Calculated properties

| formula | space group | theory | result |
|---|---|---|---|
| hexagonal Co2 Te1 Y2 | No. 194 | r2SCAN | Bader volume averaged over Y sites 16.2 Å^3; Bader volume averaged over Co sites 20.3 Å^3; Bader volume averaged over Te sites 38.9 Å^3 |
| trigonal S1 Se1 Ta1 | No. 156 | r²SCAN+rVV10 | Re(ε) at 633 nm -1.7; Im(ε) at 633 nm 5.5 |
| monoclinic O12 Pb2 V5 | No. 13 | r²SCAN+U | me* (DOS) 9.6 mₑ; conduction-band effective DOS at room temperature 7.5e+20 cm⁻³; energy separation to the next conduction band of the same spin 0.00 eV; effective hole mass 8.0 mₑ; mdh* 5.6 mₑ; effective density of states at the valence band edge at room temperature 3.3e+20 cm⁻³ |
| monoclinic Cr1 Fe3 Pd6 | No. 11 | r2SCAN | EFG Vzz (Cr) 0.88 ×10²¹ V/m²; asymmetry parameter η of the Cr EFG tensor 0.28; abs(CQ) for Cr 3.18 MHz; highest Cr NQR frequency 1.61 MHz |
| Pd3Ag8 | C2/m | r2SCAN | smallest silver–silver separation d_min 2.82 Å; dNN(Pd–Ag) 2.84 Å; smallest palladium–palladium separation d_min 2.84 Å |
| tetragonal Mn1 Ni1 Rh1 Sn1 | No. 119 | r2SCAN | theoretical fundamental gap including spin–orbit effects 0.00 eV |
| cubic O3 Si1 Sr1 | No. 221 | GW (G₀W₀@r²SCAN) | theoretical Eg (direct) 6.62 eV; Z_VBM 0.81; QP renormalization factor Z_CBM 0.85; theoretical fundamental gap including spin–orbit effects 5.87 eV; theoretical minimum vertical band gap in the presence of SOC 6.59 eV |
| monoclinic Pb3 Se2 Te1 | No. 15 | r²SCAN+rVV10 | Bader partial charge averaged over Pb sites 0.88 e; Bader partial charge averaged over Te sites -0.77 e; Bader partial charge averaged over Se sites -0.94 e |
| hexagonal Al3 Mn1 Sc3 Sn2 | No. 189 | r2SCAN | occupation n_3d per Sc atom 1.9; centroid of the occupied Sc 3d PDOS (EF = 0) -1.85 eV; occupation n_3d per Mn atom 5.8; centroid of the occupied Mn 3d PDOS (EF = 0) -2.52 eV; occupation n_3p per Al atom 2.4; centroid of the occupied Al 3p PDOS (EF = 0) -3.40 eV |
| Tl3O4 | Fd-3m | r2SCAN | abs. cross section per particle volume (small sphere in water, 400–700 nm) 9.6 μm²/μm³; abs. cross section per particle volume (small sphere in water, 700–1350 nm) 21 μm²/μm³ |
| tetragonal B4 Gd1 | No. 127 | r2SCAN | Bader partial charge averaged over Gd sites 1.66 e; Bader partial charge averaged over B sites -0.42 e |
| tetragonal Al1 Co2 U2 | No. 127 | r2SCAN | dNN(U–Co) 2.59 Å; dNN(Co–Al) 2.66 Å |
| monoclinic ordered LiGaTe1.5Se0.5 | No. 5 | r²SCAN+rVV10 | E_form -0.8 eV/atom |
| tetragonal Al1 Co1 Ga1 O4 | No. 76 | r²SCAN+U | magnetic moment 0.0 μ_B/atom |
| cubic C1 Ti3 Zn3 | No. 227 | r2SCAN | DOS at the Fermi level 0.52 per eV per atom |
| tetragonal Mn1 O6 Rh2 | No. 136 | r²SCAN+U | E_form -1.3 eV/atom |